Calculated properties

hexagonal Hf (#194)
functional: r2SCAN
orbital-resolved DOS at EF for Hf 5d (eV⁻¹ per Hf atom): 0.98

Ir2PtZn6 (P6/mmm)
functional: r2SCAN
orbital-resolved DOS at EF for Ir 5d (eV⁻¹ per Ir atom): 0.56
orbital-resolved DOS at EF for Pt 5d (eV⁻¹ per Pt atom): 0.20
orbital-resolved DOS at EF for Zn 3d (eV⁻¹ per Zn atom): 0.007

tetragonal W5Mo3 (#123)
functional: r2SCAN
orbital-resolved DOS at EF for W 5d (eV⁻¹ per W atom): 0.37
orbital-resolved DOS at EF for Mo 4d (eV⁻¹ per Mo atom): 0.43

monoclinic AuIn2 (#12)
functional: r2SCAN
orbital-resolved DOS at EF for Au 5d (eV⁻¹ per Au atom): 0.064
orbital-resolved DOS at EF for In 5s (eV⁻¹ per In atom): 0.091
orbital-resolved DOS at EF for In 5p (eV⁻¹ per In atom): 0.31

monoclinic La8Ir4In (#12)
functional: r2SCAN
orbital-resolved DOS at EF for La 5d (eV⁻¹ per La atom): 0.79
orbital-resolved DOS at EF for La 4f (eV⁻¹ per La atom): 0.083
orbital-resolved DOS at EF for Ir 5d (eV⁻¹ per Ir atom): 0.17
orbital-resolved DOS at EF for In 5s (eV⁻¹ per In atom): 0.028
orbital-resolved DOS at EF for In 5p (eV⁻¹ per In atom): 0.99

tetragonal MgNi15Al4 (#123)
functional: r2SCAN
orbital-resolved DOS at EF for Ni 3d (eV⁻¹ per Ni atom): 0.53
orbital-resolved DOS at EF for Al 3p (eV⁻¹ per Al atom): 0.13

La4Y15Sc (P4/mmm)
functional: r2SCAN
orbital-resolved DOS at EF for La 5d (eV⁻¹ per La atom): 0.66
orbital-resolved DOS at EF for La 4f (eV⁻¹ per La atom): 0.083
orbital-resolved DOS at EF for Y 4d (eV⁻¹ per Y atom): 0.63
orbital-resolved DOS at EF for Sc 3d (eV⁻¹ per Sc atom): 0.88

rhombohedral Sr2Pd3Si (#166)
functional: r2SCAN
orbital-resolved DOS at EF for Sr 4d (eV⁻¹ per Sr atom): 0.43
orbital-resolved DOS at EF for Pd 4d (eV⁻¹ per Pd atom): 0.19
orbital-resolved DOS at EF for Si 3p (eV⁻¹ per Si atom): 0.29

tetragonal ScTi2Co2 (#127)
functional: r2SCAN
orbital-resolved DOS at EF for Sc 3d (eV⁻¹ per Sc atom): 0.91
orbital-resolved DOS at EF for Ti 3d (eV⁻¹ per Ti atom): 0.88
orbital-resolved DOS at EF for Co 3d (eV⁻¹ per Co atom): 0.50

hexagonal Ba3Zn5 (#194)
functional: r2SCAN
orbital-resolved DOS at EF for Ba 5d (eV⁻¹ per Ba atom): 0.98
orbital-resolved DOS at EF for Zn 3d (eV⁻¹ per Zn atom): 0.007

tetragonal Ag4Zn5 (#139)
functional: r2SCAN
orbital-resolved DOS at EF for Ag 4d (eV⁻¹ per Ag atom): 0.035
orbital-resolved DOS at EF for Zn 3d (eV⁻¹ per Zn atom): 0.005

hexagonal Nb4AlC3 (#194)
functional: r2SCAN
orbital-resolved DOS at EF for Nb 4d (eV⁻¹ per Nb atom): 0.45
orbital-resolved DOS at EF for Al 3p (eV⁻¹ per Al atom): 0.13
orbital-resolved DOS at EF for C 2p (eV⁻¹ per C atom): 0.077

tetragonal La2YSnN (#123)
functional: r2SCAN+rVV10
orbital-resolved DOS at EF for La 5d (eV⁻¹ per La atom): 0.84
orbital-resolved DOS at EF for La 4f (eV⁻¹ per La atom): 0.13
orbital-resolved DOS at EF for Y 4d (eV⁻¹ per Y atom): 0.89
orbital-resolved DOS at EF for Sn 5s (eV⁻¹ per Sn atom): 0.022
orbital-resolved DOS at EF for Sn 5p (eV⁻¹ per Sn atom): 0.24
orbital-resolved DOS at EF for N 2p (eV⁻¹ per N atom): 0.087

monoclinic Nb2IrSi2 (#12)
functional: r2SCAN
orbital-resolved DOS at EF for Nb 4d (eV⁻¹ per Nb atom): 0.60
orbital-resolved DOS at EF for Ir 5d (eV⁻¹ per Ir atom): 0.35
orbital-resolved DOS at EF for Si 3p (eV⁻¹ per Si atom): 0.076

monoclinic Y4Bi3Sb (#13)
functional: r2SCAN+rVV10
orbital-resolved DOS at EF for Y 4d (eV⁻¹ per Y atom): 0.14
orbital-resolved DOS at EF for Bi 6s (eV⁻¹ per Bi atom): 0.00
orbital-resolved DOS at EF for Bi 6p (eV⁻¹ per Bi atom): 0.083
orbital-resolved DOS at EF for Sb 5s (eV⁻¹ per Sb atom): 0.00
orbital-resolved DOS at EF for Sb 5p (eV⁻¹ per Sb atom): 0.069

K3As2Te4 (C2/c)
functional: r2SCAN+rVV10
orbital-resolved DOS at EF for As 4s (eV⁻¹ per As atom): 0.079
orbital-resolved DOS at EF for As 4p (eV⁻¹ per As atom): 0.59
orbital-resolved DOS at EF for Te 5s (eV⁻¹ per Te atom): 0.025
orbital-resolved DOS at EF for Te 5p (eV⁻¹ per Te atom): 0.40

hexagonal La3NiGa3Sn2 (#189)
functional: r2SCAN
orbital-resolved DOS at EF for Sn 5p (eV⁻¹ per Sn atom): 0.34

tetragonal Sr2Rh3AgSn4 (#115)
functional: r2SCAN
orbital-resolved DOS at EF for Sr 4d (eV⁻¹ per Sr atom): 0.49
orbital-resolved DOS at EF for Rh 4d (eV⁻¹ per Rh atom): 0.68
orbital-resolved DOS at EF for Ag 4d (eV⁻¹ per Ag atom): 0.075
orbital-resolved DOS at EF for Sn 5s (eV⁻¹ per Sn atom): 0.050
orbital-resolved DOS at EF for Sn 5p (eV⁻¹ per Sn atom): 0.51

orthorhombic Y6AgGa2 (#71)
functional: r2SCAN
orbital-resolved DOS at EF for Y 4d (eV⁻¹ per Y atom): 0.60
orbital-resolved DOS at EF for Ag 4d (eV⁻¹ per Ag atom): 0.084
orbital-resolved DOS at EF for Ga 4s (eV⁻¹ per Ga atom): 0.017
orbital-resolved DOS at EF for Ga 4p (eV⁻¹ per Ga atom): 0.25

Sc5Pd2 (Ibam)
functional: r2SCAN
orbital-resolved DOS at EF for Sc 3d (eV⁻¹ per Sc atom): 1.01
orbital-resolved DOS at EF for Pd 4d (eV⁻¹ per Pd atom): 0.13

rhombohedral Li3InU3Se8 (#166)
functional: r2SCAN
orbital-resolved DOS at EF for In 5s (eV⁻¹ per In atom): 0.20
orbital-resolved DOS at EF for In 5p (eV⁻¹ per In atom): 0.005
orbital-resolved DOS at EF for U 6d (eV⁻¹ per U atom): 0.20
orbital-resolved DOS at EF for U 5f (eV⁻¹ per U atom): 0.73
orbital-resolved DOS at EF for Se 4p (eV⁻¹ per Se atom): 0.064

cubic SrMgPt4 (#216)
functional: r2SCAN
orbital-resolved DOS at EF for Sr 4d (eV⁻¹ per Sr atom): 1.09
orbital-resolved DOS at EF for Pt 5d (eV⁻¹ per Pt atom): 0.95

hexagonal ZrRhSn (#189)
functional: r2SCAN
orbital-resolved DOS at EF for Zr 4d (eV⁻¹ per Zr atom): 0.29
orbital-resolved DOS at EF for Rh 4d (eV⁻¹ per Rh atom): 0.17
orbital-resolved DOS at EF for Sn 5s (eV⁻¹ per Sn atom): 0.010
orbital-resolved DOS at EF for Sn 5p (eV⁻¹ per Sn atom): 0.098

tetragonal ScMg2Ag (#139)
functional: r2SCAN
orbital-resolved DOS at EF for Sc 3d (eV⁻¹ per Sc atom): 1.30
orbital-resolved DOS at EF for Ag 4d (eV⁻¹ per Ag atom): 0.045